Simulation summary

When a (010)-oriented MnPt$_5$ surface [#65] (11.7 Å thick film) is calculated with GGA-PBEsol, the surface energy is 2.06 J/m².
When a (001)-oriented MoSn$_2$O$_6$ surface [#136] (9.7 Å thick film) is calculated with GGA-PBEsol, the surface energy is 0.25 J/m².
When a (11$\bar{2}$0)-oriented CaCuSb surface [#194] (8.8 Å thick film) is calculated with r²SCAN+SOC, the surface energy is 0.93 J/m².
We ran PBEsol+D3 on a (11$\bar{2}$0)-oriented CsClF$_6$ surface [#166] (11.4 Å thick film) (remark: doubtful: it includes the strain energy of another functional's geometry) and found that its surface energy is 0.29 J/m².
When a (11$\bar{2}$0)-oriented Sr$_3$Ni$_3$Ga$_4$ surface [#160] (5.1 Å thick film) is calculated with HSE (remark: doubtful: it includes the strain energy of another functional's geometry), the surface energy is 1.00 J/m².
We ran GGA-PBEsol on a (100)-oriented Ru$_5$Rh surface [#12] (4.7 Å thick film) and found that its surface energy is 3.30 J/m².
When a (001)-oriented CsBeF$_3$ surface [#19] (12.9 Å thick film) is calculated with r²SCAN-L (remark: doubtful: it includes the strain energy of another functional's geometry), the surface energy is 0.14 J/m².
When a (100)-oriented Sr$_3$AsSb surface [#59] (7.1 Å thick film) is calculated with mBEEF (remark: doubtful: it includes the strain energy of another functional's geometry), the surface energy is 0.74 J/m².
We ran HSE on a (100)-oriented TiWCu surface [#129] (7.8 Å thick film) (remark: doubtful: it includes the strain energy of another functional's geometry) and found that its surface energy is 2.94 J/m².
When a (100)-oriented CoSn$_4$ surface [#125] (12.4 Å thick film) is calculated with HSE (remark: doubtful: it includes the strain energy of another functional's geometry), the surface energy is 0.87 J/m².
When a (010)-oriented double perovskite MgLa$_2$ZrO$_6$ surface (5.8 Å thick film) is calculated with TM (remark: doubtful: it includes the strain energy of another functional's geometry), the surface energy is 1.32 J/m².
When a (001)-oriented VMo$_4$ surface [#12] (5.3 Å thick film) is calculated with HSE03 (remark: doubtful: it includes the strain energy of another functional's geometry), the surface energy is 3.39 J/m².
When a (101)-oriented Hf$_5$Mn$_4$Fe surface [#123] (12.2 Å thick film) is calculated with GGA-PBEsol, the surface energy is 2.42 J/m².
We ran PET-OMat-S (machine-learned potential) on a (101)-oriented PrFe$_2$Si$_2$ surface [#139] (7.3 Å thick film) and found that its surface energy is 1.83 J/m².
When a (11$\bar{2}$0)-oriented Sn$_2$AsTe surface [#160] (8.2 Å thick film) is calculated with SCAN+rVV10 (remark: doubtful: it includes the strain energy of another functional's geometry), the surface energy is 0.50 J/m².
When the (110) surface of La3Pt4Ge2 [C2/m] (8.0 Å film) is calculated with r²SCAN, the surface energy is 1.26 J/m².
When a (11$\bar{2}$0)-oriented SnGe$_3$S$_2$Se$_2$ surface [#160] (9.8 Å thick film) is calculated with GGA-PBEsol, the surface energy is 0.36 J/m².
When a (11$\bar{2}$0)-oriented BaCu$_2$Se$_2$ surface [#164] (10.4 Å thick film) is calculated with HSE, the surface energy is 0.28 J/m².
When the (100) surface of Pd5Sn [Cmmm] (8.0 Å film) is calculated with rev-vdW-DF2 (remark: doubtful: it includes the strain energy of another functional's geometry), the surface energy is 1.57 J/m².
We ran r²SCAN on a (110)-oriented Sr$_4$Cu$_2$Al$_3$ surface [#12] (7.8 Å thick film) and found that its surface energy is 0.66 J/m².
We ran GGA-PBEsol on the (110) surface of epsilon-Ti2N [P42/mnm] (3.5 Å film) and found that its surface energy is 2.61 J/m².
When a (100)-oriented AuAg$_8$ surface [#139] (17.2 Å thick film) is calculated with r²SCAN, the surface energy is 1.09 J/m².
When a (11$\bar{2}$0)-oriented IrB$_3$ surface [#187] (4.4 Å thick film) is calculated with r²SCAN, the surface energy is 2.11 J/m².
We ran HSE on a (110)-oriented CaSc$_4$Pd$_5$ surface [#123] (7.0 Å thick film) (remark: doubtful: it includes the strain energy of another functional's geometry) and found that its surface energy is 1.14 J/m².